DFT results

## orthorhombic InGa<sub>2</sub>Al<sub>4</sub>P<sub>7</sub> (#44)
HSEsol results
theoretical largest spacing between adjacent energy levels near the Fermi level: 2.037 eV
theoretical gap between the highest occupied and lowest unoccupied levels: 2.037 eV

## ZnTiN2 (I-42d), neutral Zn-on-N antisite, 40-atom cell
HSE06 results
theoretical largest spacing between adjacent energy levels near the Fermi level: 1.960 eV
theoretical gap between the highest occupied and lowest unoccupied levels: 0.000 eV

## trigonal Sn<sub>3</sub>S<sub>4</sub>Se<sub>2</sub> (#156), Sb replacing Se (Sb<sub>Se</sub>) (site 1 of 2), 1/14 substitution
r²SCAN+D3(BJ)-ATM results
theoretical largest spacing between adjacent energy levels near the Fermi level: 0.449 eV
theoretical gap between the highest occupied and lowest unoccupied levels: 0.000 eV

## hexagonal Mg<sub>3</sub>BN<sub>3</sub>, Zn replacing Mg (Zn<sub>Mg</sub>) (4-fold site), 4.17% Zn doping
GW (G₀W₀@r²SCAN) results
theoretical largest spacing between adjacent energy levels near the Fermi level: 2.961 eV
theoretical gap between the highest occupied and lowest unoccupied levels: 2.961 eV

## Mg2NiBr6 (C2/m), Te substituting for Br (next to 2 Mg and 1 Ni), 1 in 18
HSE06 results
theoretical largest spacing between adjacent energy levels near the Fermi level: 1.507 eV
theoretical gap between the highest occupied and lowest unoccupied levels: 1.009 eV
total spin moment per cell: 5 μ_B
highest spin moment of any atom: 1.616 μ_B

## AgInHfS4 (Imma), neutral Hf vacancy, 56-atom cell
MS-B86bl results
theoretical largest spacing between adjacent energy levels near the Fermi level: 1.002 eV
theoretical gap between the highest occupied and lowest unoccupied levels: 0.000 eV

## In3Ga2AlSb6 (P-4m2), Tl substituting for In (site 2 of 2), 1 in 6
HSE06 results
theoretical largest spacing between adjacent energy levels near the Fermi level: 0.444 eV
theoretical gap between the highest occupied and lowest unoccupied levels: 0.444 eV

## triclinic H<sub>2</sub>InAsO<sub>5</sub> (#2), Si replacing As (Si<sub>As</sub>), 1/4 substitution
r²SCAN+D3(BJ) results
remark: doubtful
theoretical largest spacing between adjacent energy levels near the Fermi level: 2.527 eV

## rhombohedral ordered Ga<sub>0.875</sub>Al<sub>0.125</sub>P (#160)
vdW-DF3-opt2 results
theoretical largest spacing between adjacent energy levels near the Fermi level: 1.525 eV
theoretical gap between the highest occupied and lowest unoccupied levels: 1.525 eV

## SO3 (P21/c), Nb substituting for S, 1 in 8
HSE06+D3(BJ) results
remark: doubtful
theoretical largest spacing between adjacent energy levels near the Fermi level: 3.099 eV

## trigonal Ba<sub>3</sub>Mg<sub>2</sub>Cu<sub>2</sub>Sb<sub>4</sub> (#164)
B3LYP results
theoretical largest spacing between adjacent energy levels near the Fermi level: 1.202 eV
theoretical gap between the highest occupied and lowest unoccupied levels: 1.202 eV

## hexagonal Bi<sub>2</sub>Ge<sub>3</sub>O<sub>9</sub> (#176)
HSE06 results
theoretical largest spacing between adjacent energy levels near the Fermi level: 4.682 eV
theoretical gap between the highest occupied and lowest unoccupied levels: 4.682 eV